* Si at the (20-21)[1-210] symmetric tilt grain boundary in hcp Ru, substituting for Ru 1.2 Å from the boundary plane, one solute atom per 0.72 nm²: r2SCAN (remark: this method missed its lab check) segregation energy relative to a substitutional site in bulk Ru (negative = favorable segregation) -0.66 eV
* Al segregant at the Ti-terminated Ru(0001)/TiN(111) coincidence interface, one solute atom per 1.01 nm², matched at 16:13 surface cells, rotated by 13.9°, TiN strained by 0.3% and 0.3%: PBEsol (remark: not checked against measurements; an idealized interface, with no sites tried inside the TiN) ΔE_seg for the most stable segregation site, bulk Ru substitutional reference (negative = attractive) -0.32 eV
* chlorine at the coincidence interface joining Ru(0001) to β-Si3N4(0001), substituting on the most compressed Ru site, one solute atom per 1.58 nm², matched at 25:3 surface cells, rotated by 30°, Si3N4 strained by 2.6% and 2.6%: r2SCAN (remark: not checked against measurements; an idealized interface, with no sites tried inside the Si3N4) segregation energy relative to a substitutional site in bulk Ru (negative = favorable segregation) -0.94 eV
* interfacial Ta at coincident Ru(0001)/low-quartz SiO2(0001) (O-terminated), one solute atom per 0.82 nm², matched at 13:4 surface cells, rotated by 13.9°, SiO2 strained by -0.9% and -0.9%: RPBE (remark: not checked against measurements; an idealized interface, with no sites tried inside the SiO2; a lower, rearranged form isn't counted) ΔE_seg for the most stable segregation site, bulk Ru substitutional reference (negative = attractive) -1.96 eV
* Zn at the coincidence interface of Ru(0001) with Al-terminated α-Al2O3(0001), one solute atom per 0.76 nm², matched at 3:1 surface cells, rotated by 30°, Al2O3 strained by -1.6% and -1.6%: RPBE (remark: not checked against measurements; an idealized interface, with no sites tried inside the Al2O3; the cell's two interfaces act on each other across the thin layer) ΔE_seg for the most stable segregation site, bulk Ru substitutional reference (negative = attractive) -0.83 eV